Simulation summary

Task: estimate the r2SCAN result for Lu3TlC (lutetium thallium carbide) [Pm-3m].
Answer: average DOS within approximately ±0.2 eV of the Fermi level 0.081 states/eV per atom, shear modulus (VRH average) 81.96 GPa, modulus of elasticity (Hill average) 190.9 GPa, single-crystal elastic constant C11 215.8 GPa, single-crystal elastic constant C12 34.32 GPa and single-crystal elastic constant C44 76.59 GPa

Q: What does optB88-vdW give for CrV2WN4 (chromium vanadium tungsten nitride) [P-6m2] (+3% uniaxial strain along [0001])?
A: The average DOS within approximately ±0.2 eV of the Fermi level is 0.587 states/eV per atom.

Q: What does BEEF-vdW give for Zr3NiGe2Si2 [Pmm2] (at 15 GPa)?
A: The average DOS within approximately ±0.2 eV of the Fermi level is 0.388 states/eV per atom.

Q: What does LDA give for LaLuP2 [R-3m]?
A: The average DOS within approximately ±0.2 eV of the Fermi level is 0.125 states/eV per atom.

Task: estimate the r²SCAN-L result for intermetallic Cd2LaNi [Cmcm] (+1.5% uniaxial strain along [010]).
Answer: average DOS within approximately ±0.2 eV of the Fermi level 0.490 states/eV per atom

Task: estimate the PBEsol result for NbCoSi (niobium cobalt silicide) [Imma].
Answer: average DOS within approximately ±0.2 eV of the Fermi level 0.762 states/eV per atom

Q: What does HSE06 give for NbMoCr3C2 (niobium molybdenum chromium carbide) [Cm] (+2% uniaxial strain along [001]) (remark: doubtful: the average over energy may be far from the value at the Fermi level itself, and can even change the other way)?
A: The average DOS within approximately ±0.2 eV of the Fermi level is 0.416 states/eV per atom.

Q: What does PBEsol give for YMn2PbSi (yttrium manganese lead silicide) [I4mm] (on the lattice of YMn2GeSi)?
A: The average DOS within approximately ±0.2 eV of the Fermi level is 0.502 states/eV per atom, the DOS spin polarization near EF is -5.90 %, the max. atomic spin moment ms is 1.792 μB, the magnetocrystalline anisotropy energy (MAE, easy axis positive) is 0.304 meV atom⁻¹, the magnetocrystalline anisotropy energy density (positive for an easy axis) is 3.123 MJ/m³ and the atomic orbital magnetic moment (most magnetic element) is 0.025 μB.